When BaSrSiO4 (space group P212121) is calculated with PBEsol, at the excited state's structure, the energy depth of the 5d state of trivalent cerium below the conduction-band edge is 1.20 eV. When LaYB2O6 (space group P-1) (site: La1) is calculated with PBEsol, at the excited state's structure, the energy depth of the 5d state of trivalent cerium below the conduction-band edge is 0.74 eV. When LiGd2SiB3O10 (space group P21) is calculated with r²SCAN+U, at the excited state's structure, the energy depth of the 5d state of trivalent cerium below the conduction-band edge is 0.79 eV. When Gd2Si2O7 (space group P21/c) (site: Gd2) is calculated with r²SCAN+U, at the excited state's structure, the energy depth of the 5d state of trivalent cerium below the conduction-band edge is 0.33 eV.